| crystal | case | method | remark | result |
|---|---|---|---|---|
| neutral C atom interacting with a neutral Xe atom in vacuum | lowest electronic state obtained, classical binary collision, repulsive part of the potential only, xenon on carbon at rest, incident energy in the lab frame | scalar-relativistic r²SCAN | not checked against measurements | Sn at 1193 eV 584 eV Å²; Sn at 3579 eV 967 eV Å²; Sn at 11931 eV 1490 eV Å²; Sn at 35793 eV 1920 eV Å² |
| Si(CH3)(N(CH3)2)/Mo(110) | - | RPBE//rev-vdW-DF2 | the same calculation in rev-vdW-DF2 missed its lab check | formation energy (gas-phase reference states: CH4, SiH4, NH3, H2) 1.47 eV |
| hydrogen transfer from adsorbed CHNH2 to the Si-terminated (10-11) surface of hexagonal MoSi2 to form adsorbed CNH2 | - | optB88-vdW//rev-vdW-DF2 | not checked against measurements | ΔrE for separately adsorbed species 0.03 eV |
| wurtzite GaN with Sc on 58.3% of the cation sites | stress-free, one quasi-random Sc28Ga20N48 cell | LDA | not checked against measurements | longitudinal bulk acoustic wave velocity along the c axis, open circuit 6.91 km/s |
| SiH2Cl2(a) → SiH2Cl(a) + Cl(a) on the Si-terminated (110) face of Mo3Si | - | RPBE//rev-vdW-DF2 | - | forward barrier Ea,fwd, referenced to the adsorbed reactant 0.35 eV; TS energy vs. gas-phase reactant -0.42 eV |
| amorphous In-Ga-Zn oxide (In:Ga:Zn = 1:1:4) | Zn atom (bonded to 4 O; 2.43 Å from the defect) at an O vacancy (charge +2; the missing O was bonded to 1 In and 3 Zn; nearest metals Zn at 2.4 Å, Zn at 2.4 Å, Zn at 2.4 Å, In at 2.6 Å and Zn at 3.1 Å) | HSE06 on r²SCAN geometries | such values missed their lab check; a learned potential made the glass; includes a lasting rearrangement of the glass | ⁶⁷Zn quadrupolar coupling constant C_Q 18.4 MHz |
| amorphous ternary oxide containing gallium and zinc in a mole ratio of 1 to 2 | O atom (bonded to 4 Zn; 3.91 Å from the defect) at interstitial H (charge -1; as H on metal; nearest metals Ga at 1.5 Å, Zn at 2.2 Å, Zn at 2.3 Å, Zn at 2.9 Å and Zn at 3.4 Å) | r2SCAN | not checked against measurements; a learned potential made the glass; usually not the lowest form at this charge; without the cell's charged background, about 0.2 eV higher per unit of positive charge; with the core hole its sign may differ | initial-state O 1s binding energy relative to the average for oxygen in the defect-free film -0.38 eV; O 1s binding energy shift in the initial-state approximation, relative to the same atom without the defect 0.02 eV |
| CF4 on clean Ru(0001) | non-dissociative adsorption, θ = 0.99 nm⁻² | vdW-DF2 | the same calculation in r2SCAN+rVV10 missed its lab check | adsorption energy E_ads (negative = exothermic) -0.17 eV |
| clean m-HfO2(-111) surface with an adsorbed Ir_2 cluster | most stable structure located, not reacted with the substrate | PBEsol | the same calculation in r2SCAN+rVV10 missed its lab check; rests on an intact structure that is metastable against reacting with the surface | Eb/n relative to isolated adatoms (positive = attractive) 1.33 eV; ΔE for detaching one adatom to infinite separation on the surface 2.66 eV; excess energy per atom relative to the bulk metal 3.53 eV; cohesive energy per atom of the adsorbed cluster, including its bonding to the surface, vs. free atoms (positive = bound) 4.84 eV |
| electron-attachment-induced fragmentation of vapor-phase AsO2I into AsOI⁻ and neutral O | - | CCSD(T)//ωB97X-D3(BJ) | not checked against measurements | thermochemical reaction threshold ΔE(0 K) 1.17 eV |
| gas-phase dissociative electron attachment e⁻ + BH2(OEt) → BH(OEt) + H⁻ | - | PBE0-D3(BJ)//ωB97X-D3(BJ) | not checked against measurements | thermochemical reaction threshold ΔE(0 K) 3.66 eV |
| a-Al2O3 with 7.2 OH/nm² | etch step *Al + *OH + HCl(g) + H2O(g) → *Al-Cl + H2O(g) + H2O(g) (HCl turning OH into H2O, with H2O as the proton's relay), periodic surface cell, 1.11 nm² in area | r²SCAN+rVV10 | one patch of a glass that a learned potential made; other bonds change too; the surface is metastable, as it has a lower form | length of the newly formed Al-Cl bond in the product 2.14 Å |
| SiFCH3 adsorbed on the W (110) facet | - | r²SCAN+rVV10//rev-vdW-DF2 | the same calculation in rev-vdW-DF2 missed its lab check | formation energy (gas-phase reference states: CH4, SiH4, HF, H2) -2.50 eV |
| amorphous Si2N2O with 1.7 NH2, 3.4 OH and 3.4 NH per nm² | reaction O-H* + Hf(NMe2)4 → O-Hf(NMe2)3* + HNMe2 (with further changes of bonds; Hf(NMe2)4 = tetrakis(dimethylamido)hafnium), 1.18 nm² cell | r²SCAN+rVV10 | its edge-sharing tetrahedra may be unusually reactive; one patch of a glass that a learned potential made; other bonds change too; the slab has a lower form | length of the new Hf-O bond in the product 2.01 Å |
| AlH(C5H7O2) at the Al/Ir-terminated IrAl (110) surface | acac: acetylacetonate | r²SCAN+rVV10//rev-vdW-DF2 | the same calculation in rev-vdW-DF2 missed its lab check; a bond is so stretched that an adsorbate may be little more than its pieces | formation energy referenced to solid Al and gas-phase CH4, H2O and H2 1.22 eV |
| gas-phase dissociative ionization e⁻ + MoCpCl(CO)3 → MoCl(CO)3⁺ + Cp + 2 e⁻ | - | PBE0-D3(BJ)//ωB97X-D3(BJ) | not checked against measurements | thermochemical reaction threshold ΔE(0 K) 11.72 eV |